DFT results

heterobilayer of ZrSSe over SnS2, stacked AbC CaB, with atomic planes S, Zr, Se from the bottom up in the upper layer, stacking listed bottom to top, anions in uppercase, layers strained to a common in-plane lattice constant / DFT (LDA) (remark: not checked against measurements) / interlayer sliding energy measured from the AbC AbC registry: 76.13 meV per unit cell / interlayer separation measured between the facing planes of atoms: 3.447 Å / electrostatic potential jump from the vacuum below to the vacuum above: -217.2 mV